Computed values

[r²SCAN] tetragonal Pt3Ir [P4/nmm, tetragonal]: DOS within ~0.2 eV of E_F = 1.389 states/eV per atom
[PBEsol] tetragonal Al3Cu2Co [P4/mmm, tetragonal]: DOS within ~0.2 eV of E_F = 0.361 states/eV per atom, DOS spin polarization near E_F = -14.60 %, largest single-site spin moment (m_max) = 0.445 μ_B
[PBEsol] monoclinic NiRh2 [C2/m, monoclinic]: DOS within ~0.2 eV of E_F = 1.574 states/eV per atom, DOS spin polarization near E_F = -13.91 %, largest single-site spin moment (m_max) = 0.510 μ_B
[r²SCAN+rVV10] hexagonal PdLa2P2 [P63/mmc, hexagonal], at a pressure of 1.5 GPa: DOS within ~0.2 eV of E_F = 0.246 states/eV per atom